First-principles data

SrB2PtO6 (space group R-3), -3.6% biaxial strain in the (0001) plane, other dimensions held by DFT (r2SCAN) → calculated electronic band gap 2.89 eV
WAs (space group Pnma), +1% biaxial strain in the (001) plane by DFT-PBEsol → calculated electronic band gap 0.00 eV
W3S2Se2Te2 (space group P3m1), -3% biaxial strain in the (0001) plane, other dimensions held by HSE12s → calculated electronic band gap 0.18 eV
C2H6N10S2 (space group P-1) by HSE06+D3 → calculated electronic band gap 3.43 eV
rock-salt cadmium telluride, ε_[001] = +0.8%, uniaxial by DFT (LDA) → calculated electronic band gap 0.00 eV [measured: unstrained CdTe (phase not stated): band gap = 1.44 eV (300 K, direct; zincblende and wurtzite not distinguished)]
Cl4 Hf2 O1 Te3 (space group Cm) by evGW0@r2SCAN → calculated electronic band gap 2.50 eV
As7 Bi1 Te12 (space group Pm) by LC-ωPBE → calculated electronic band gap 2.72 eV
C2H6N10O2 (space group P-1), at 6 GPa by HSE06+D3(BJ) → calculated electronic band gap 4.23 eV